First-principles data

compound	symmetry	case	functional	remark	N(E) within ~0.2 eV of E_F [states/eV per atom]
SnTe2	R-3m	-	SCAN+rVV10	-	0.466
orthorhombic Mo₆Ti	Fmmm	-	r2SCAN+SOC	-	0.669
trigonal Au₃PdSn₆(11-20)	P3m1	slab thickness = 9.0 Å	HSE06	doubtful	0.286
CsCl-type CaPd	Pm-3m	(110) surface, 7.4 Å film	PBEsol	doubtful	0.375